GaZrSbO$_6$ (P4$_2$nm, no. 102), T = 300 K by r2SCAN -> third-order force as a percentage of the second-order force for classical thermal displacements 14, % of heat-carrying phonon scattering from 4ph processes 4, off-diagonal contribution to lattice thermal conductivity in percent 6
In3Se2 (R-3m) by r2SCAN+rVV10 -> closest In–Se contact distance 2.82 angstrom
ordered Cd$_{0.25}$Zn$_{0.75}$O (Pmn2$_1$, no. 31) by r2SCAN -> mean on-site force constant Φ$_{ii}$ of Cd 155 N/m, mean on-site force constant Φ$_{ii}$ of Zn 172 N/m, mean on-site force constant Φ$_{ii}$ of O 189 N/m
BaMgS$_2$ (Pmmn, no. 59), holes by HSE06+SOC -> Seebeck coefficient α for a doping density of 1e+18/cm³ at 300 K 473 uV/K, Seebeck coefficient α for a doping density of 1e+19/cm³ at 300 K 284 uV/K, Seebeck coefficient α for a doping density of 1e+20/cm³ at 300 K 155 uV/K, Seebeck coefficient α for a doping density of 1e+21/cm³ at 300 K 104 uV/K